Calculated properties

Calculations on orthorhombic Al1 Ga2 N3 (Cmc2<sub>1</sub>, no. 36) with r2SCAN with the gap of HSE06, with independent particles yield a maximum principal index of refraction at λ = 532 nm of 2.22.
With HSE06+D3, we obtain for rhombohedral Br1 Cs1 F6 (R-3, no. 148) a theoretical minimum vertical gap between the valence and conduction bands of 5.40 eV, a theoretical E<sub>g</sub>^SOC of 5.17 eV, a ρ of 3.75 g/cm³ and a signed distance to the hull of all other phases (positive above) of -65 meV per atom.
With r2SCAN meta-GGA, we obtain for In2Ta3Cl9 (C2/m) a bulk modulus of 13 GPa.
With r2SCAN+rVV10, we obtain for the (0001) face of trigonal Hf3 Li1 Se6 (P-3m1, no. 164) a surface energy γ of 0.17 J m⁻².
With r2SCAN meta-GGA, we obtain for orthorhombic Co2 Ge7 Tb3 (Cmmm, no. 65) an ω<sub>p</sub>,mid/ω<sub>p</sub>,max (principal values) of 0.89, a flat-surface absorptance averaged over the solar spectrum of 43 %, a T<sub>vis</sub> (daylight, 10 nm thick film) of 18 %, a −Re(ε)/Im(ε) at a wavelength of 633 nm of 0.00, an optical reflectance for 633 nm light of 54 % and a reflectivity difference ΔR between polarisations at λ = 633 nm of 8 points.
With r2SCAN meta-GGA, we obtain for CaTeO3 (R-3) a bulk modulus of 51 GPa.
With r2SCANh, we obtain for AgMg2AlTe4 (I-42m) a theoretical energy gap of 2.85 eV.
With r2SCAN meta-GGA, we obtain for the (105) face of tetragonal Ag1 Al1 Cd1 Te3 (I-42d, no. 122) (remark: perhaps lowered by a distortion) a surface energy γ of 0.33 J m⁻².
With r2SCAN's bands fitted to HSE06's (with spin-orbit coupling), we obtain for monoclinic Ag1 Te2 Tl3 (P2<sub>1</sub>/c, no. 14) a SOC-included HSE06 gap of the input bands of 0.70 eV.
With r2SCAN+D4, we obtain for rhombohedral As1 Bi1 (R3m, no. 160) a ρ of 8.41 g/cm³, a signed distance to the hull of all other phases (positive above) of -44 meV per atom and a density of states at the Fermi energy of 0.02 per eV per atom.
With HSE06 hybrid DFT, we obtain for stannite-type ZnCu2GeS4 a phonon thermal conductivity in the direction of highest conductivity at room temperature from HSE06 Boltzmann transport calculations of 8.34 W/mK and an increase in lattice thermal conductivity on isotopic purification at room temperature (HSE06) of 1.03 %.
With r2SCAN meta-GGA, we obtain for the (31-2) face of monoclinic Cu2 In2 Mg1 S5 (C2, no. 5) (remark: may be polar) a surface energy γ of 0.60 J m⁻².
With DFT (PBEsol), we obtain for the (103) face of tetragonal Ge1 Zr2 (I4/mcm, no. 140) a surface energy γ of 2.22 J m⁻².
With r2SCAN with spin-orbit coupling, we obtain for monoclinic Ag1 Nb2 Te4 (Pm, no. 6) an average band spin splitting at the Fermi energy calculated with r2SCAN of 29 meV.
Calculations on monoclinic Bi5 La1 O9 (Cm, no. 8) with r2SCAN+rVV10 yield a ρ of 8.89 g/cm³, a signed distance to the hull of all other phases (positive above) of 73 meV per atom and an atomisation energy per atom of 4.54 eV/atom.
Calculations on fluorapatite (Ca<sub>5</sub>(PO<sub>4</sub>)<sub>3</sub>F) with r2SCAN meta-GGA yield a ρ of 3.21 g/cm³, a signed distance to the hull of all other phases (positive above) of -40 meV per atom and an atomisation energy per atom of 5.90 eV/atom. As measured, Ca5(PO4)3F (P63/m) has a density of 3.2 g/cm³ (apatite).
With Slack's formula on r2SCAN's elastic constants, we obtain for monoclinic In2 Mg3 S6 (C2/m, no. 12) a lattice thermal conductivity estimated with the Slack equation at room temperature of 9.5 W/mK.
Calculations on defect chalcopyrite ZnAl<sub>2</sub>Te<sub>4</sub> with HSE06 hybrid DFT yield a theoretical minimum vertical gap between the valence and conduction bands of 2.53 eV, a ρ of 4.80 g/cm³ and a signed distance to the hull of all other phases (positive above) of -10 meV per atom. When it is measured, the density is 4.95 g/cm³ (defect chalcopyrite (uncertain)).
Calculations on orthorhombic Pd1 Sn4 (Ccce, no. 68) with the Boltzmann equation for a metal (on r2SCAN's electron-phonon coupling, with PBEsol's spin-orbit correction) yield an electron mean free path λ at room temperature (r2SCAN, with any SOC correction) of 6.8 nm, an intrinsic (phonon-limited) resistivity ρ at room temperature of 32.95 μΩ·cm, a r2SCAN resistivity of a square wire of width 8 nm at room temperature, including any spin-orbit correction of 50.1 μΩ·cm, a Drude momentum relaxation time of electrons at room temperature in r2SCAN, with any spin-orbit coupling correction included of 8.0 fs, a ratio of worst-direction to best-direction resistivity in r2SCAN, after any SOC correction of 1.12 and a phonon-limited resistivity at room temperature along the most conductive direction (r2SCAN, with any spin-orbit correction) of 31.20 μΩ·cm.
Calculations on K4Nb3O10 (I4/mmm) with r2SCAN meta-GGA yield a shear modulus of 59 GPa and a Young's modulus (Y) of 152 GPa.
With r2SCAN+U, we obtain for orthorhombic Al1 Cr1 O4 Zn1 (Imma, no. 74) a ρ of 5.01 g/cm³ and a signed distance to the hull of all other phases (positive above) of 2 meV per atom.
With r2SCAN meta-GGA, we obtain for the (001) face of orthorhombic La2 O4 Sr1 (Pnma, no. 62) a valence band maximum below the vacuum level of 5.32 eV.
With r2SCAN meta-GGA, we obtain for wurtzite-derived BeSiN<sub>2</sub> (temperature: 300) a lattice contribution to the thermal conductivity at room temperature, maximized over direction (Boltzmann equation, r2SCAN functional) of 147.63 W/mK, an isotopically pure average lattice thermal conductivity at room temperature (r2SCAN, BTE) of 150.67 W/mK, a fractional four-phonon contribution to the inverse lifetime of heat-carrying phonons at room temperature from Boltzmann transport theory at the r2SCAN level of 1.8 %, a κ-weighted median phonon MFP (r2SCAN, BTE, 300 K) of 194.9 nm, an a-axis lattice thermal conductivity at room temperature (r2SCAN, phonon BTE) of 147.26 W/mK and a κ<sub>lat</sub>,b (300 K, BTE, r2SCAN) of 140.57 W/mK.
With r2SCAN+U+rVV10 with independent particles and r2SCAN+U+rVV10's gap, where absorption reaches 1 per μm, we obtain for monoclinic Br7 Mo3 Rb1 (Cc, no. 9) a photon energy at which the absorption coefficient reaches 1 μm⁻¹ of 2.89 eV.
With strained cells' levels (r2SCAN, without spin-orbit coupling), we obtain for cubic Te1 Zn1 (F-43m, no. 216) (temperature: 900, bands: hse06, carriers: electrons, doping: 19) a conduction-band deformation potential of 7.5 eV.
Calculations on the (110) face of orthorhombic Ta1 W3 (Immm, no. 71) with r2SCAN meta-GGA yield a surface energy γ of 3.77 J m⁻².
With Boltzmann equation in r2SCAN+U, with Ag's mass set to 27, we obtain for Ag2NiMnO4 (P2/m) (temperature: 300, mass of: Ag, mass: 27.0) a mean relative phonon linewidth at room temperature (BTE, r2SCAN+U, one element's mass changed) of 0.79 %, a fraction of κ<sub>L</sub> due to wave-like tunneling at room temperature from the r2SCAN+U Boltzmann transport equation with one element's atomic mass altered of 0.76 %, a four-phonon scattering fraction for heat-carrying phonons at room temperature (BTE, r2SCAN+U, one element's mass changed) of 11.6 % and a phonon mean free path at 50% cumulative lattice thermal conductivity at room temperature (BTE, r2SCAN+U, one element's mass changed) of 66.2 nm.
With r2SCAN, from the Fermi surface, we obtain for orthorhombic Be2 Cu1 (Fddd, no. 70) a ⟨ω<sub>p</sub>⟩ of 8.09 eV.
With r2SCANh, we obtain for monoclinic Nb2 O17 Zr6 (C2, no. 5) a formation energy per atom of -3.51 eV/atom.
Calculations on hexagonal Ge3 Mg2 O8 (P6<sub>3</sub>mc, no. 186) with r2SCAN+U yield a four-phonon scattering fraction for heat-carrying modes at room temperature from the Boltzmann transport equation with r2SCAN+U of 2.0 % and an increase in κ<sub>L</sub> for isotopically pure versus natural material at room temperature in r2SCAN+U of 3.0 %.
Calculations on the (331) face of cubic Ag2 Hf1 In1 (Fm-3m, no. 225) with r2SCAN meta-GGA yield a vacuum work function of 4.50 eV.
With r2SCAN meta-GGA, we obtain for the (10-11) face of rhombohedral Cl2 Cs1 K1 O8 (R-3m, no. 166) a surface energy γ of 0.20 J m⁻².